Computed values

According to PET-OMAD-S (machine-learned potential), rhombohedral indium gallium aluminum antimonide (In$_3$GaAlSb$_5$) (space group R3m) ([0001], [1-100] shear strain component = +4.5%) (remark: without LO-TO splitting) has a highest phonon wavenumber at q = 0 (without LO–TO splitting) of 307 1/cm.
At the HISS+SOC level, monoclinic La$_2$C$_2$N$_4$ClF (space group Pm) shows a cell volume per atom of 15.2 Å3/atom.
According to r2SCAN, Gd2S3-type Sc$_2$O$_3$ has a computed minimum vertical band gap of 2.885 eV. When Sc2O3 (Ia-3) is measured, the band gap is 6.0 eV (approximate).
According to PBEsol, monoclinic strontium silver copper selenide (Sr$_2$AgCuSe$_4$) (space group C2/m) has an average distance from the Se site to its first coordination shell of 2.437 Å.
According to r2SCAN, Cs2NaZnF6 (space group Fm-3m) has a cell volume per atom of 16.5 Å3/atom.
At the r2SCAN level, Mg2Cd3S5 (space group R-3m) (-2% biaxial strain in the (10-10) plane) shows an a of 3.814 Å, a unit-cell edge length c of 45.55 Å, a D$_{calc}$ of 4.828 g/cc, a ⟨d$_{NN}$⟩ of 2.625 Å, a minimum first-shell coordination distance d$_{min}$ of Mg of 2.590 Å and a longest Mg bond length in the first coordination shell of 2.647 Å.
According to PBEsol, orthorhombic lanthanum tin oxide (La$_3$SnO) (space group Imm2) has a lowest zone-center optical phonon frequency (negative if imaginary) of 44.23 1/cm, an electron-phonon coupling constant λ of 0.780 and an electron mean free path λ (300 K) of 1.909 nm.
According to r2SCAN, tetragonal zirconium nickel copper silicide (ZrNiCuSi$_2$) (space group I-4m2) (-2.4% uniaxial deformation along [100]) has a cell volume per atom of 13.7 Å3/atom.
According to PET-MAD-S 1.6 (machine-learned potential), half-Heusler CdNaAs (remark: without LO-TO splitting) has a highest phonon wavenumber at q = 0 (without LO–TO splitting) of 205 1/cm.
At the HSE06 level, tetragonal titanium vanadium germanide (TiVGe) (space group I4/mmm) (+1% uniaxial deformation along [100]) shows a N(E) within ~0.2 eV of E$_F$ of 0.407 states/eV per atom, a total energy per atom referenced to zero strain of -0.084 meV atom⁻¹ and a σ (uniaxial, tension positive) of -0.040 GPa.
At the optB88-vdW level, rhombohedral GaIn$_4$As$_3$Sb$_2$ (space group R3m) shows an arithmetic mean of the Voigt and Reuss shear moduli of 20.04 GPa, a polycrystalline Young's modulus (Hill) of 52.02 GPa, an elastic constant C$_{11}$ of 70.71 GPa, an elastic constant C$_{12}$ of 31.04 GPa, an elastic constant C$_{13}$ of 24.81 GPa and an elastic constant C$_{33}$ of 83.59 GPa.
At the PBEsol level, tetragonal Pt$_4$Pd$_3$In intermetallic (space group I4/mmm) shows a lowest zone-center optical phonon frequency (negative if imaginary) of 73.63 1/cm.